Computed values

Within HSE06 on r2SCAN geometries, a Zn atom (neighbours O at 1.97, 2.02, 2.04 and 2.06 Å; nearest metal Zn at 2.80 Å; 4.6 Å from the defect) at an O vacancy (charge +1; the missing O was bonded to 1 Ga and 3 Zn; nearest metals Ga at 1.8 Å, Zn at 2.1 Å, Zn at 2.9 Å, Zn at 3.1 Å and Ga at 3.3 Å) in a-InGaZnO4 obtained at a quenching rate of 3 K ps⁻¹ (remark: a learned potential made the glass; it may ionize in a larger cell; this form is never the stable one in HSE06) is found to have a net s spin on the atom (in its PAW sphere) of 0.003 electrons, a net p spin on the atom (in its PAW sphere) of 0.002 electrons and a net d spin on the atom (in its PAW sphere) of 0.001 electrons.